Formula & Symmetry & System & Theory & Remark & Result & measured \\
\hline
Y3PdIn5 & P-62m & +1.5% uniaxial strain along [1-100] & PBEsol & - & density of states within about 0.2 eV of the Fermi level 0.321 states/eV per atom; energy relative to the unstrained cell 1.644 meV/atom; uniaxial stress, positive in tension 1.489 GPa & - \\
U3RuRh2Sn3 & P-6 & +1.5% biaxial strain in the (0001) plane, other dimensions held & optB88-vdW & - & density of states within about 0.2 eV of the Fermi level 1.631 states/eV per atom; spin polarisation near the Fermi level 83.04 %; largest spin moment on one atom 1.908 μB & - \\
Ag8Sn & I4/mmm & - & BLYP & doubtful & density of states within about 0.2 eV of the Fermi level 0.229 states/eV per atom & - \\
SnGe$_{8}$C & R3m, no. 160 & - & GFN1-xTB (tight binding) & doubtful: the k-mesh, or the interpolation on it, may be too coarse & density of states within about 0.2 eV of the Fermi level 0.181 states/eV per atom & - \\
Nb$_{4}$W$_{2}$CoCu & R$\bar{3}$m, no. 166 & - & r2SCAN & - & density of states within about 0.2 eV of the Fermi level 0.679 states/eV per atom; spin polarisation near the Fermi level 25.57 %; largest spin moment on one atom 1.627 μB & - \\
AsTe & Fm$\bar{3}$m, no. 225 & -1% [001] uniaxial strain & LDA & - & density of states within about 0.2 eV of the Fermi level 0.490 states/eV per atom; mean Fermi velocity 15.86 10⁵ m/s; energy relative to the unstrained cell 1.164 meV/atom; uniaxial stress, positive in tension -1.596 GPa & - \\
Nb3FeCu & Fmmm & - & SCAN+rVV10 & - & density of states within about 0.2 eV of the Fermi level 1.096 states/eV per atom & - \\
MoRuCoAl & Pmmm, no. 47 & - & HSE06 & - & density of states within about 0.2 eV of the Fermi level 0.252 states/eV per atom; spin polarisation near the Fermi level 44.18 %; shear modulus (Hill average) 116.8 GPa; Young's modulus (Hill average) 298.4 GPa; largest spin moment on one atom 1.802 μB; Poisson's ratio (Hill average) 0.277 & - \\
Ti$_{4}$C$_{3}$O & Cmmm, no. 65 & - & HSE06 & - & density of states within about 0.2 eV of the Fermi level 0.235 states/eV per atom & - \\
HfCu4Zn & F-43m & -1.5% uniaxial strain along [110], other dimensions held & PBEsol & - & density of states within about 0.2 eV of the Fermi level 0.193 states/eV per atom; energy relative to the unstrained cell 2.652 meV/atom; uniaxial stress, positive in tension -4.165 GPa & - \\
Sr$_{2}$PtGe & R3m, no. 160 & - & LDA & - & density of states within about 0.2 eV of the Fermi level 0.625 states/eV per atom; shear modulus (Hill average) 10.28 GPa; Young's modulus (Hill average) 28.03 GPa; elastic constant C11 87.55 GPa; elastic constant C12 41.28 GPa; elastic constant C13 17.84 GPa & - \\
Hf$_{2}$Ge & I4/mcm, no. 140 & - & EV93 & - & density of states within about 0.2 eV of the Fermi level 0.382 states/eV per atom & - \\
YPdAl$_{5}$ & P4/mmm, no. 123 & -1% [100] uniaxial strain & v2-sregTM & - & density of states within about 0.2 eV of the Fermi level 0.312 states/eV per atom & - \\
RuGeO$_{4}$ & Cmmm, no. 65 & in the RuWO$_{4}$ lattice & r2SCAN & - & density of states within about 0.2 eV of the Fermi level 0.592 states/eV per atom & - \\
Heusler Co2MnGa & Fm-3m & +1.2% biaxial strain in the (001) plane & PBEsol & - & density of states within about 0.2 eV of the Fermi level 0.583 states/eV per atom; mean Fermi velocity 1.885 10⁵ m/s; spin polarisation near the Fermi level 70.16 %; largest spin moment on one atom 2.638 μB; energy relative to the unstrained cell 2.051 meV/atom; mean in-plane stress, positive in tension 2.585 GPa & unstrained Co2MnGa (L21, Fm-3m): ordered moment = 3 μB (for Mn) \\
Ag$_{3}$Pd$_{3}$InSb & Imm2, no. 44 & under biaxial strain of +2.4% in the (010) plane, other dimensions fixed & HSE06 & - & density of states within about 0.2 eV of the Fermi level 0.299 states/eV per atom; energy relative to the unstrained cell 13.03 meV/atom; mean in-plane stress, positive in tension 4.638 GPa & - \\
HfTa2Se4 & C2/m & on the lattice of TiTa2Se4 & BEEF-vdW & - & density of states within about 0.2 eV of the Fermi level 0.547 states/eV per atom & - \\
WPt$_{5}$ & P$\bar{6}$2m, no. 189 & - & PBEsol & - & density of states within about 0.2 eV of the Fermi level 1.060 states/eV per atom & - \\
Mn3AlTe6 & Pm & at 1.5 GPa & PBEsol & doubtful: the average over energy may be far from the value at the Fermi level itself, and can even change the other way & density of states within about 0.2 eV of the Fermi level 0.512 states/eV per atom & - \\
Ta3Sn & Pm-3n & +1% uniaxial strain along [111] & OFR2 & - & density of states within about 0.2 eV of the Fermi level 1.125 states/eV per atom & - \\
Zr$_{2}$PtNiSi$_{4}$ & Pm, no. 6 & -1.5% (100) biaxial strain & PBEsol & - & density of states within about 0.2 eV of the Fermi level 0.515 states/eV per atom; energy relative to the unstrained cell 5.051 meV/atom; mean in-plane stress, positive in tension -3.589 GPa & - \\
V$_{5}$S$_{4}$ & I4/m, no. 87 & - & r2SCAN & - & density of states within about 0.2 eV of the Fermi level 0.604 states/eV per atom & - \\
ordered Hf$_{0.5}$Zr$_{0.5}$SiAs & P4mm, no. 99 & in the HfZrGe$_{2}$As$_{2}$ lattice & HSE06 & - & density of states within about 0.2 eV of the Fermi level 0.286 states/eV per atom & - \\
Au2In2Sb & P-3m1 & - & HSE06 & doubtful & density of states within about 0.2 eV of the Fermi level 0.327 states/eV per atom & - \\
Ca$_{2}$WInO$_{6}$ & Fm$\bar{3}$m, no. 225 & at 4 GPa & LAK & doubtful: the average over energy may be far from the value at the Fermi level itself, and can even change the other way & density of states within about 0.2 eV of the Fermi level 0.725 states/eV per atom & - \\
Mg$_{2}$AlSi$_{2}$ & Immm, no. 71 & uniaxial ε_[010] = +1.6%, ε$_{⊥}$ = 0 & optB88-vdW & - & density of states within about 0.2 eV of the Fermi level 0.367 states/eV per atom & - \\
KCaSn$_{2}$O$_{6}$ & Cmmm, no. 65 & in the KCaNb$_{2}$O$_{6}$ lattice & GAM & - & density of states within about 0.2 eV of the Fermi level 0.712 states/eV per atom & - \\
Pd$_{3}$Fe$_{7}$ & C2/m, no. 12 & - & HSE03 & - & density of states within about 0.2 eV of the Fermi level 0.392 states/eV per atom; spin polarisation near the Fermi level -45.87 %; largest spin moment on one atom 3.321 μB & - \\
MgSc3Pt2 & P4/mmm & - & LDA & - & density of states within about 0.2 eV of the Fermi level 0.753 states/eV per atom & - \\
ordered LaPd$_{2}$Ga$_{0.5}$Al$_{1.5}$ & P$\bar{4}$m2, no. 115 & -3.6% [001] uniaxial strain & vdW-DF & doubtful & density of states within about 0.2 eV of the Fermi level 0.600 states/eV per atom & - \\
FeNi$_{3}$Cu$_{4}$ & I4/mmm, no. 139 & at 15 GPa & PBEsol & - & density of states within about 0.2 eV of the Fermi level 0.885 states/eV per atom; spin polarisation near the Fermi level -42.87 %; largest spin moment on one atom 2.702 μB & - \\
Ru$_{2}$CuAl$_{4}$ & I4/mmm, no. 139 & - & PBEsol & - & density of states within about 0.2 eV of the Fermi level 0.445 states/eV per atom & - \\